DFT results

Q: What does r²SCAN give for MgCdGe2P4 (space group I-4)?
A: The maximum longitudinal piezoelectric modulus e is 0.12 C/m2, the longitudinal d_max is 1.3 pC/N, the maximum shear piezoelectric coefficient d is 2.5 pC/N, the hydrostatic piezoelectric strain coefficient (magnitude) is 0.0 pC/N, the maximum longitudinal piezoelectric voltage coefficient is 12.4 mV m/N and the largest electromechanical coupling k_t² is 0.1 %.

Task: estimate the r²SCAN+rVV10 result for AsCdPSn (space group Cc, monoclinic).
Answer: mean atomic volume 26.5 Å³/atom

Q: What does r²SCAN give for double perovskite NbO6Sr2Y?
A: The temperature derivative of the conduction band minimum energy at 300 K without thermal expansion is -0.11 meV/K, the zero-point renormalization of the conduction band minimum at fixed lattice parameters is -202 meV and the conduction band edge shift at 300 K (fixed lattice) is -212 meV.

Task: estimate the HSE06 + SOC result for LaPS (space group Pnma, orthorhombic).
Answer: S_a (undoped, 600 K) -364 μV K⁻¹, S_a (undoped, 900 K) -266 μV K⁻¹, b-axis Seebeck coefficient α_b (undoped, T = 600 K) -519 μV K⁻¹, b-axis Seebeck coefficient α_b (undoped, T = 900 K) -349 μV K⁻¹, Seebeck coefficient S_c of the undoped material at 600 K -621 μV K⁻¹ and Seebeck coefficient S_c of the undoped material at 900 K -434 μV K⁻¹

Q: What does r²SCAN give for N3TaZn2 (space group Cmc2_1, orthorhombic)?
A: The per cent change in a-axis length for a unit-cell volume change of 1 per cent is 0.39, the percent change in lattice parameter b per 1% change in volume is 0.32 and the per cent change in c-axis length for a unit-cell volume change of 1 per cent is 0.29.

Task: estimate the r²SCAN+U result for AgF3Ni (space group Pnma, orthorhombic) (at 300 kelvin).
Answer: single-grain lattice thermal conductivity κ_l (a axis, 100 nm grain) 1.5 W m-1 K-1, κ_L ∥ b (within one 100 nm grain) 1.5 W m-1 K-1 and phonon thermal conductivity in the c direction inside one 100 nm grain 1.4 W m-1 K-1

Task: estimate the r²SCAN result for O5TeZr (space group C2/c, monoclinic).
Answer: square root of the per-axis mean-square displacement (MSD) of Zr at 298 K 0.057 Å, square root of the per-axis mean-square displacement (MSD) of Te at 298 K 0.047 Å and square root of the per-axis mean-square displacement (MSD) of O at 298 K 0.084 Å

Q: What does r²SCAN give for Al3Pt2 (space group P-3m1, trigonal)?
A: The λ_ep is 0.17, the share of the total EPC constant due to the three lowest-frequency phonon branches is 27 %, the superconducting critical temperature T_c is 0.00 K, the superconducting Tc from anisotropic theory is 0.00 K, the renormalized Sommerfeld coefficient γ_0(1 + λ_ep) is 2.3 mJ/(K² mol of formula units) and the electronic density of states N(E_F) for both spin directions is 0.17 per eV per atom.

Q: What does r²SCAN give for AlF6Ga (space group R-3, rhombohedral)?
A: The rms displacement of Ga along c at 298 K is 0.064 Å, the root mean square atomic displacement (Ga, ⊥ c, 298 K) is 0.066 Å, the rms displacement of Al along c at 298 K is 0.065 Å, the root mean square atomic displacement (Al, ⊥ c, 298 K) is 0.068 Å, the rms displacement of F along c at 298 K is 0.093 Å and the root mean square atomic displacement (F, ⊥ c, 298 K) is 0.090 Å.

Task: estimate the r²SCAN + SOC result for negative charge carriers (e⁻) in K2Te2Zn (space group Ibam, orthorhombic).
Answer: S (300 K, doping 1e+18 cm⁻³) -498 μV K⁻¹, S (300 K, doping 1e+19 cm⁻³) -301 μV K⁻¹, S (300 K, doping 1e+20 cm⁻³) -122 μV K⁻¹ and S (300 K, doping 1e+21 cm⁻³) -42 μV K⁻¹

Task: estimate the r²SCAN + SOC result for CdCu2S2Se2Sn (space group C2, monoclinic) (remark: The undoped crystal's own electrons and holes change the coefficient by 10 μV/K or more up to 10¹⁹ per cm³ at 300 K, up to 10²⁰ at 600 K and up to 10²⁰ at 900 K, and the second set's often at heavier doping and lower temperature too. Those values, of which some even have their sign reversed, hang on the gap, and on giving electrons and holes the same relaxation time. r2SCAN usually makes a gap too narrow. HSE06 gives these bands a gap of 0.83 eV).
Answer: intrinsic σ/τ along the most conductive axis at 300 K 0.16 ×10¹⁸ per Ω m s, intrinsic σ/τ along the most conductive axis at 600 K 1.1 ×10¹⁸ per Ω m s, intrinsic σ/τ along the most conductive axis at 900 K 2.5 ×10¹⁸ per Ω m s, second-highest principal conductivity over scattering time at 300 K without doping 0.13 ×10¹⁸ per Ω m s, second-highest principal conductivity over scattering time at 600 K without doping 0.89 ×10¹⁸ per Ω m s and second-highest principal conductivity over scattering time at 900 K without doping 2.2 ×10¹⁸ per Ω m s

Task: estimate the r²SCAN + SOC result for negative charge carriers (e⁻) in Se5Zr (space group Cmcm, orthorhombic) (remark: The undoped crystal's own electrons and holes change the coefficient by 10 μV/K or more up to 10¹⁸ per cm³ at 300 K, up to 10¹⁹ at 600 K and up to 10²⁰ at 900 K, and the second set's often at heavier doping and lower temperature too. Those values hang on the gap, and on giving electrons and holes the same relaxation time. r2SCAN usually makes a gap too narrow. HSE06 gives these bands a gap of 0.19 eV).
Answer: S (600 K, doping 1e+18 cm⁻³) -44 μV K⁻¹, S (600 K, doping 1e+19 cm⁻³) -144 μV K⁻¹, S (600 K, doping 1e+20 cm⁻³) -143 μV K⁻¹ and S (600 K, doping 1e+21 cm⁻³) -35 μV K⁻¹

Q: What does HSE06 + SOC give for negative charge carriers (e⁻) in Ge4SeTe3 (space group R3m, rhombohedral)?
A: The highest power factor normalised by the relaxation time at 300 K with a Seebeck coefficient of magnitude no less than 100 microvolts per K is 4.0 ×10¹⁰ W/(m K² s) and the highest power factor normalised by the relaxation time at 600 K with a Seebeck coefficient of magnitude no less than 100 microvolts per K is 9.7 ×10¹⁰ W/(m K² s).

Q: What does r²SCAN give for Nd2Ta2O7Cl2 (space group C2/m)?
A: The F_vib including zero-point energy at 50 K is 58 meV atom⁻¹, the F_vib including zero-point energy at 100 K is 57 meV atom⁻¹, the F_vib including zero-point energy at 200 K is 46 meV atom⁻¹, the F_vib including zero-point energy at 298 K is 26 meV atom⁻¹, the F_vib including zero-point energy at 600 K is -70 meV atom⁻¹ and the F_vib including zero-point energy at 1000 K is -254 meV atom⁻¹.

Q: What does r²SCAN give for Ga2Se2S (space group Cc)?
A: The electronic part of the relative permittivity (ε_el) is 6.21, the ionic dielectric constant ε_ion is 3.88, the real part of the refractive index is 2.49, the birefringence δ is 0.100, the sub-gap reflectivity R is 0.183 and the electronic polarizability volume is 18.5 Å³ per formula unit.

Q: What does r²SCAN give for MnSe3Zr (space group C2/m, monoclinic)?
A: The F_vib including zero-point energy at 50 K is 23 meV atom⁻¹, the F_vib including zero-point energy at 100 K is 18 meV atom⁻¹, the F_vib including zero-point energy at 200 K is -7 meV atom⁻¹, the F_vib including zero-point energy at 298 K is -43 meV atom⁻¹, the F_vib including zero-point energy at 600 K is -197 meV atom⁻¹ and the F_vib including zero-point energy at 1000 K is -461 meV atom⁻¹.

Q: What does r²SCAN + SOC give for Br4Nb (space group C2/m, monoclinic) (remark: The undoped crystal's own electrons and holes change the coefficient by 10 μV/K or more up to 10¹⁸ per cm³ at 600 K and up to 10¹⁹ at 900 K, and the second set's often at heavier doping and lower temperature too. Those values, of which some even have their sign reversed, hang on the gap, and on giving electrons and holes the same relaxation time. r2SCAN usually makes a gap too narrow. HSE06 gives these bands a gap of 1.75 eV; The holes are so heavy that they may hop rather than move in bands, which the calculation assumes)?
A: The σ/τ (undoped, 600 K) is 0.00046 ×10¹⁸ per Ω m s and the σ/τ (undoped, 900 K) is 0.016 ×10¹⁸ per Ω m s.

Q: What does r²SCAN give for BaO4Sn3 (space group P-62c, hexagonal)?
A: The electronic part of the relative permittivity (ε_el) is 5.50, the ionic dielectric constant ε_ion is 7.19, the real part of the refractive index is 2.34, the birefringence δ is 0.076, the sub-gap reflectivity R is 0.162 and the electronic polarizability volume is 22.3 Å³ per formula unit.

Q: What does r²SCAN+rVV10 give for Ag2CaF6 (space group P-1, triclinic)?
A: The Ag-projected ⟨ω_ph⟩ is 142 1/cm, the Ca-projected ⟨ω_ph⟩ is 217 1/cm and the F-projected ⟨ω_ph⟩ is 268 1/cm.

Q: What does HSE06 + SOC give for holes in SrMg2As2 (space group P-3m1)?
A: The S (600 K, doping 1e+18 cm⁻³) is 576 μV K⁻¹, the S (600 K, doping 1e+19 cm⁻³) is 380 μV K⁻¹, the S (600 K, doping 1e+20 cm⁻³) is 196 μV K⁻¹ and the S (600 K, doping 1e+21 cm⁻³) is 79 μV K⁻¹.

Q: What does r²SCAN give for BaLi2S4Si (space group I-42m, tetragonal) (at 600 kelvin)?
A: The κ_lat (a axis) is 1.6 W m-1 K-1, the κ_lat (b axis) is 1.6 W m-1 K-1 and the c-axis lattice thermal conductivity is 1.5 W m-1 K-1.

Task: estimate the r²SCAN result for BeTe (space group F-43m, cubic).
Answer: c_v at 298 K 0.303 J g⁻¹ K⁻¹

Q: What does r²SCAN+rVV10 give for trigonal GeSb4Te7?
A: The F_vib including zero-point energy at 50 K is 15 meV atom⁻¹, the F_vib including zero-point energy at 100 K is 7 meV atom⁻¹, the F_vib including zero-point energy at 200 K is -25 meV atom⁻¹, the F_vib including zero-point energy at 298 K is -69 meV atom⁻¹, the F_vib including zero-point energy at 600 K is -248 meV atom⁻¹ and the F_vib including zero-point energy at 1000 K is -546 meV atom⁻¹.

Task: estimate the r²SCAN + SOC result for negative charge carriers (e⁻) in AlBa2O6Sb (space group Fm-3m, cubic).
Answer: S (300 K, doping 1e+18 cm⁻³) -330 μV K⁻¹, S (300 K, doping 1e+19 cm⁻³) -149 μV K⁻¹ and S (300 K, doping 1e+20 cm⁻³) -41 μV K⁻¹